Calculations on a sheet of InBiPF with PBEsol (remark: doubtful) yield an electron affinity (EA) of 4.86 eV. With PBE, we obtain for a sheet of Sn2S3Se (remark: doubtful) an electron affinity (EA) of 5.20 eV. Calculations on a sheet of nickel(IV) oxide (ε_biax = +1.5% in plane) with HSE06 yield an electron affinity (EA) of 6.80 eV. With optB86b-vdW, we obtain for a sheet of Bi2Al2As3Br3 (remark: doubtful) an electron affinity (EA) of 4.42 eV. With r2SCAN+rVV10, we obtain for a sheet of Hf2ZrS2Se4 (+2.25% in-plane uniaxial strain perpendicular to the shortest lattice vector) (remark: doubtful) an electron affinity (EA) of 4.97 eV. With PBE, we obtain for a sheet of gallium monosulfide an electron affinity (EA) of 3.80 eV. Calculations on a sheet of InGaTe2 with PBE0@PBE (remark: doubtful) yield an electron affinity (EA) of 3.53 eV. Calculations on a sheet of hafnium(IV) sulfide with PBEsol yield an electron affinity (EA) of 5.27 eV. Calculations on a sheet of Ge3S2Se4 with PBEsol (remark: doubtful) yield an electron affinity (EA) of 5.79 eV. Calculations on a sheet of In2ScSbSe2Te4 (with the lattice vectors of Bi2ScSbSe2Te4) with PBEsol (remark: doubtful) yield an electron affinity (EA) of 5.17 eV. With r2SCAN, we obtain for a sheet of SnSSe (+1.5% uniaxial strain in its plane, at right angles to a shortest lattice vector) (remark: doubtful) an electron affinity (EA) of 5.50 eV. Calculations on a sheet of gallium monotelluride (+2% in-plane uniaxial strain perpendicular to the shortest lattice vector) with HSE06 yield an electron affinity (EA) of 3.56 eV. With r2SCAN, we obtain for a sheet of WSSe (remark: doubtful) an electron affinity (EA) of 3.50 eV. Calculations on a sheet of bismuth(III) iodide with PBE yield an electron affinity (EA) of 4.02 eV. With HSE06, we obtain for a sheet of BiSbSeTe2 (remark: doubtful) an electron affinity (EA) of 4.03 eV. Calculations on a sheet of HfZr2S6 (+3% uniaxial strain in its plane, at right angles to a shortest lattice vector, other dimensions held) with LDA yield an electron affinity (EA) of 5.48 eV. Calculations on a sheet of BiSbTe3 (ε_biax = +2.4% in plane) with PBEsol yield an electron affinity (EA) of 4.74 eV. Calculations on a sheet of HfZrSe4 (+1.2% in-plane uniaxial strain perpendicular to the shortest lattice vector) with PBE yield an electron affinity (EA) of 5.06 eV. Calculations on a sheet of gallium monoselenide with HSE06 yield an electron affinity (EA) of 3.29 eV. Calculations on a sheet of Sn3S4Se2 (ε_biax = +0.5% in plane) with HSE06@PBE (remark: doubtful) yield an electron affinity (EA) of 4.86 eV. Calculations on a sheet of WSeTe (ε_biax = +1.2% in plane) with r2SCAN (remark: doubtful) yield an electron affinity (EA) of 4.26 eV. Calculations on a sheet of germanium(II) selenide (ε_biax = -1.5% in plane) with AM05 yield an electron affinity (EA) of 3.38 eV. Calculations on a sheet of In2Ga2SSe3 (-1.5% biaxial strain in its plane) with HSE06@PBE (remark: doubtful) yield an electron affinity (EA) of 3.69 eV. Calculations on a sheet of molybdic anhydride with LDA yield an electron affinity (EA) of 6.96 eV.